Calculated properties

compound & method & remark & result \\
\hline
adsorbed CH$_3$C(O)NCH on Ni(111) & rev-vdW-DF2 & - & shortest interfacial C–Ni bond, adsorbate C to surface Ni 1.85 angstrom; shortest interfacial N–Ni bond, adsorbate N to surface Ni 1.96 angstrom; shortest interfacial O–Ni bond, adsorbate O to surface Ni 2.04 angstrom; longest intra-adsorbate C-H bond length 1.10 angstrom; C-N bond length of the adsorbed species 1.38 angstrom; C-C bond length of the adsorbed species 1.49 angstrom \\
CH$_3$CH(CH$_3$)NC(CH$_3$)NC(CH$_3$)CH$_3$/NiAl(110) with mixed Al/Ni termination & rev-vdW-DF2 & - & shortest interfacial C–Ni bond, adsorbate C to surface Ni 2.08 angstrom; shortest interfacial N–Al bond, adsorbate N to surface Al 1.97 angstrom; shortest interfacial N–Ni bond, adsorbate N to surface Ni 2.14 angstrom; length of the longest C-C bond within the adsorbed species 1.54 angstrom; longest intra-adsorbate C-N bond length 1.51 angstrom \\
SiH2OC(CH3)(CHC(CH3)(O)) adsorbed on Ni/Si-terminated NiSi(010) (axes b < a < c) & rev-vdW-DF2 & some starts fell apart, so it may be short-lived & shortest interfacial C–Ni bond, adsorbate C to surface Ni 2.12 angstrom; shortest interfacial C–Si bond, adsorbate C to surface Si 1.99 angstrom; shortest interfacial O–Si bond, adsorbate O to surface Si 1.71 angstrom; shortest interfacial Si–Ni bond, adsorbate Si to surface Ni 2.30 angstrom; shortest bond from adsorbate Si to surface Si 2.40 angstrom; shortest interfacial H–Ni bond, adsorbate H to surface Ni 1.55 angstrom \\